Crystal; Space group; Theory; Remark; Energy of mixing from Rb3AuBr2 and Cs3AuBr2 in the Immm structure [meV/atom]
Au2 Br4 Cs3 Rb3; C2/m, monoclinic; WC; doubtful: it includes the strain energy of another functional's geometry; 3.039